DFT results

PBE0 gives Ge₂O₅Sr [C2/c] a calculated widest gap near the Fermi level of 5.088 eV and a calculated gap between filled and empty levels of 5.088 eV.
r2SCAN gives Ti9InGa2N3 [P-3m1] a calculated band gap of 0.00 eV.
PBEsol predicts that a (010)-oriented slab of IrMn₂ (~7 Å thick) (remark: not the ground state; doubtful) has a net moment of 1.13 μB per atom.
r2SCAN+SOC gives Ba₂NbO₆Ti [Fm3̄m] (remark: doubtful) a density of states within about 0.4 eV of the Fermi level of 0.212 states/eV per atom.
HSE06 predicts that Zr2PdBi3 [P-4m2] has a density of states within about 0.4 eV of the Fermi level of 0.459 states/eV per atom.
PBEsol gives neutral manganese on the copper site (MnCu) in CuMnSrTe₃ [P2₁/m] (simulation box of 24 atoms) a density of states within about 0.4 eV of the Fermi level of 0.467 states/eV per atom, a spin polarisation near the Fermi level of 55.05 %, a net spin moment of the cell of 21.95 μB and a largest spin moment on one atom of 4.061 μB.
PBEsol predicts that the (11-20) surface of LaFeSi2 [R-3m] (7.8 Å film) (remark: doubtful) has a surface energy of 1.57 J/m².
PBEsol gives neutral sulfur on the selenium site (SSe) (site 2 of 2) in IrLa₄SSe₂ [P2/m] (32 atoms per supercell, pure elements as reference) a defect formation energy of -0.26 eV.